Within r²SCAN, Sr2ScGaO5 (space group Ima2) is found to have a ρ of 4.82 g/cm3, an energy relative to the most stable decomposition products of -29 meV/atom and a cohesive energy E_c of 5.82 eV atom⁻¹.